r2SCAN+rVV10 run on AlNb₃Ni₂Ru₆ (Immm, no. 71) finished: calculated band gap = 0.00 eV
DD-r2SCANH run on Bi₂O₆Sr (P3̄1m, no. 162), +3% strain along the [112̄0] axis, no transverse cell relaxation finished: calculated band gap = 3.14 eV [lab value: unstrained Bi2O6Sr (PbSb2O6 type, P-31m): band gap = 1.93 eV]
r²SCAN run on Ca2PbBiO6 (R3), -1.5% biaxial strain in the (10-10) plane, other dimensions held finished: calculated band gap = 0.00 eV
HSE12s run on Cd₂Pb₂Se₅Sn (P1̄, no. 2), pressurized to 3 GPa finished: calculated band gap = 0.76 eV
r²SCAN run on Ag₃S₄TlZr (P4̄3m, no. 215), in the Ag₃TlTiS₄ lattice finished: calculated band gap = 2.26 eV
HSE03 run on Ca₆In₂O (Fm3̄m, no. 225), -1% (110) biaxial strain finished: calculated band gap = 0.00 eV
HSE06+D3 run on Mo₃S₄Se₂ (Cm, no. 8), +3% (001) biaxial strain finished: calculated band gap = 1.42 eV
r2SCAN0 run on KN₂Sb (Fd3̄m, no. 227) finished: calculated band gap = 2.46 eV
r²SCAN run on CrF₆Ni (R3̄, no. 148), -3% equibiaxial strain in (0001), other strain components zero finished: calculated band gap = 0.30 eV
HSE run on Pd₇Tl (Fm3̄m, no. 225) finished: calculated band gap = 0.00 eV
HSE run on AgClSrTe (P4/nmm, no. 129) finished: calculated band gap = 2.26 eV
PBEsol+DMFT run on Al₅Co₂Ta (I4/mmm, no. 139) finished: calculated band gap = 0.00 eV
HSE run on BaCl₄Pb (P4/mmm, no. 123) finished: calculated band gap = 4.28 eV
GGA-PBEsol run on O₈Pd₃ (R3̄, no. 148) finished: calculated band gap = 0.00 eV
r²SCAN run on Ag₃CuF₈ (R3̄m, no. 166) finished: calculated band gap = 0.00 eV
HSE run on As₃Be₄Cs (P4/mmm, no. 123) finished: calculated band gap = 1.14 eV
HSEsol run on Ga₂Ru₃Ta₃ (R3m, no. 160) finished: calculated band gap = 0.00 eV
HSE run on Ag₂Se₄SnSr (I4̄2m, no. 121) (remark: doubtful) finished: calculated band gap = 0.35 eV
rSCAN run on MAX-phase AlNTi₂, under uniaxial strain of +0.8% in the [0001] direction finished: calculated band gap = 0.00 eV [lab value: unstrained AlNTi2 (MAX phase, P63/mmc): band gap = 0 eV (a metal, no gap)]
PBEsol+DMFT run on Mo₂Se₂Te₄Ti (P6̄m2, no. 187) finished: calculated band gap = 0.00 eV
HSE run on LaFeSe3 (Pnma), spins ferromagnetic finished: calculated band gap = 0.00 eV
HSE run on CdKLiS₂ (C2/m, no. 12) finished: calculated band gap = 3.00 eV
GGA-PBEsol run on V6Cr5Al (Immm) finished: calculated band gap = 0.00 eV
HSE run on Cr₂InO₆Ta (R3, no. 146) (remark: doubtful: this method may have relaxed the cell to another structure than the given one) finished: calculated band gap = 0.83 eV